Calculated properties

compound & symmetry & system & functional & remark & result \\
\hline
Pd2RbK3H4 & Amm2 & - & HSE06 & - & calculated electronic band gap 1.50 eV \\
Bi4PbSnZnBe & I-4 & - & LDA & doubtful: it includes the strain energy of another functional's geometry & formation enthalpy 0.21 eV atom⁻¹ \\
RhAsSe & P213 & P = 10 GPa & PBEsol+DMFT & - & largest paramagnetic-state d-shell local moment at long times 0.008 Bohr magnetons; largest unscreened (instantaneous) d-shell local moment 1.165 Bohr magnetons \\
Li4In3Ga & P4/mmm & - & PET-OMat-S (machine-learned potential) & doubtful: it relaxed to a cell whose proportions differ from the given one's by over 8% & V/N 18.7 Å³/atom \\